Calculations on mobile electrons in BaSi7P10 [P1] with HSE06+SOC yield a Seebeck coefficient S at T = 600 K and doping concentration 1e+18 cm⁻³ of -548 μV K⁻¹, a Seebeck coefficient S at T = 600 K and doping concentration 1e+19 cm⁻³ of -354 μV K⁻¹, a Seebeck coefficient S at T = 600 K and doping concentration 1e+20 cm⁻³ of -187 μV K⁻¹ and a Seebeck coefficient S at T = 600 K and doping concentration 1e+21 cm⁻³ of -69 μV K⁻¹.
With r²SCAN+SOC, we obtain for holes in MgTiRhAl [F-43m] (remark: The undoped crystal's own electrons and holes change the coefficient by 10 μV/K or more up to 10¹⁸ per cm³ at 600 K and up to 10¹⁹ at 900 K, and the second set's often at heavier doping and lower temperature too. Those values hang on the gap, and on giving electrons and holes the same relaxation time. HSE06 gives these bands a gap of 1.11 eV) a Seebeck coefficient S at T = 600 K and doping concentration 1e+18 cm⁻³ of 792 μV K⁻¹, a Seebeck coefficient S at T = 600 K and doping concentration 1e+19 cm⁻³ of 654 μV K⁻¹, a Seebeck coefficient S at T = 600 K and doping concentration 1e+20 cm⁻³ of 456 μV K⁻¹ and a Seebeck coefficient S at T = 600 K and doping concentration 1e+21 cm⁻³ of 260 μV K⁻¹.
With HSE06+SOC, we obtain for mobile electrons in KOH [P2_1/c] a Seebeck coefficient S at T = 600 K and doping concentration 1e+18 cm⁻³ of -484 μV K⁻¹, a Seebeck coefficient S at T = 600 K and doping concentration 1e+19 cm⁻³ of -288 μV K⁻¹ and a Seebeck coefficient S at T = 600 K and doping concentration 1e+20 cm⁻³ of -116 μV K⁻¹.
Calculations on holes in Ba2BiInS5 [Cmc21] with HSE06+SOC yield a Seebeck coefficient S at T = 600 K and doping concentration 1e+18 cm⁻³ of 645 μV K⁻¹, a Seebeck coefficient S at T = 600 K and doping concentration 1e+19 cm⁻³ of 447 μV K⁻¹, a Seebeck coefficient S at T = 600 K and doping concentration 1e+20 cm⁻³ of 254 μV K⁻¹ and a Seebeck coefficient S at T = 600 K and doping concentration 1e+21 cm⁻³ of 77 μV K⁻¹.
Calculations on p-type conduction in double perovskite La2ZnPtO6 with r²SCAN+SOC yield a Seebeck coefficient S at T = 600 K and doping concentration 1e+18 cm⁻³ of 694 μV K⁻¹, a Seebeck coefficient S at T = 600 K and doping concentration 1e+19 cm⁻³ of 496 μV K⁻¹, a Seebeck coefficient S at T = 600 K and doping concentration 1e+20 cm⁻³ of 300 μV K⁻¹ and a Seebeck coefficient S at T = 600 K and doping concentration 1e+21 cm⁻³ of 121 μV K⁻¹.
Calculations on electrons in WSb2O6 [P-1] with r²SCAN+SOC yield a Seebeck coefficient S at T = 600 K and doping concentration 1e+18 cm⁻³ of -591 μV K⁻¹, a Seebeck coefficient S at T = 600 K and doping concentration 1e+19 cm⁻³ of -392 μV K⁻¹, a Seebeck coefficient S at T = 600 K and doping concentration 1e+20 cm⁻³ of -195 μV K⁻¹ and a Seebeck coefficient S at T = 600 K and doping concentration 1e+21 cm⁻³ of -34 μV K⁻¹.
With r²SCAN+SOC, we obtain for holes in SrCuAs [P63/mmc] (remark: The undoped crystal's own electrons and holes change the coefficient by 10 μV/K or more up to 10¹⁹ per cm³ at 300 K, up to 10¹⁹ at 600 K and up to 10²⁰ at 900 K, and the second set's often at heavier doping and lower temperature too. Those values hang on the gap, and on giving electrons and holes the same relaxation time. r2SCAN usually makes a gap too narrow. HSE06 gives these bands a gap of 0.49 eV) a Seebeck coefficient S at T = 600 K and doping concentration 1e+18 cm⁻³ of 61 μV K⁻¹, a Seebeck coefficient S at T = 600 K and doping concentration 1e+19 cm⁻³ of 89 μV K⁻¹ and a Seebeck coefficient S at T = 600 K and doping concentration 1e+20 cm⁻³ of 114 μV K⁻¹.
Calculations on holes in HgBeS2 [I-42d] with HSE06+SOC yield a Seebeck coefficient S at T = 600 K and doping concentration 1e+18 cm⁻³ of 687 μV K⁻¹, a Seebeck coefficient S at T = 600 K and doping concentration 1e+19 cm⁻³ of 490 μV K⁻¹, a Seebeck coefficient S at T = 600 K and doping concentration 1e+20 cm⁻³ of 300 μV K⁻¹ and a Seebeck coefficient S at T = 600 K and doping concentration 1e+21 cm⁻³ of 141 μV K⁻¹.
With r²SCAN+SOC, we obtain for mobile electrons in delafossite-type CuTaN2 (remark: The undoped crystal's own electrons and holes change the coefficient by 10 μV/K or more up to 10¹⁸ per cm³ at 600 K and up to 10¹⁹ at 900 K, and the second set's often at heavier doping and lower temperature too. Those values hang on the gap, and on giving electrons and holes the same relaxation time. r2SCAN usually makes a gap too narrow. HSE06 gives these bands a gap of 1.45 eV) a Seebeck coefficient S at T = 600 K and doping concentration 1e+18 cm⁻³ of -656 μV K⁻¹, a Seebeck coefficient S at T = 600 K and doping concentration 1e+19 cm⁻³ of -470 μV K⁻¹, a Seebeck coefficient S at T = 600 K and doping concentration 1e+20 cm⁻³ of -276 μV K⁻¹ and a Seebeck coefficient S at T = 600 K and doping concentration 1e+21 cm⁻³ of -102 μV K⁻¹.
With r²SCAN+SOC, we obtain for mobile electrons in ordered MgSe0.75S0.25 [Pm-3m] a Seebeck coefficient S at T = 600 K and doping concentration 1e+18 cm⁻³ of -468 μV K⁻¹, a Seebeck coefficient S at T = 600 K and doping concentration 1e+19 cm⁻³ of -279 μV K⁻¹ and a Seebeck coefficient S at T = 600 K and doping concentration 1e+20 cm⁻³ of -138 μV K⁻¹.
With r²SCAN+SOC, we obtain for mobile electrons in β-NaVO3 [Pnma] (remark: The electrons are so heavy that they may hop rather than move in bands, which the calculation assumes) a Seebeck coefficient S at T = 600 K and doping concentration 1e+18 cm⁻³ of -855 μV K⁻¹, a Seebeck coefficient S at T = 600 K and doping concentration 1e+19 cm⁻³ of -656 μV K⁻¹, a Seebeck coefficient S at T = 600 K and doping concentration 1e+20 cm⁻³ of -458 μV K⁻¹ and a Seebeck coefficient S at T = 600 K and doping concentration 1e+21 cm⁻³ of -259 μV K⁻¹.
Calculations on p-type conduction in NaInW2O8 [P2/c] with r²SCAN+SOC yield a Seebeck coefficient S at T = 600 K and doping concentration 1e+18 cm⁻³ of 789 μV K⁻¹, a Seebeck coefficient S at T = 600 K and doping concentration 1e+19 cm⁻³ of 591 μV K⁻¹, a Seebeck coefficient S at T = 600 K and doping concentration 1e+20 cm⁻³ of 393 μV K⁻¹ and a Seebeck coefficient S at T = 600 K and doping concentration 1e+21 cm⁻³ of 197 μV K⁻¹.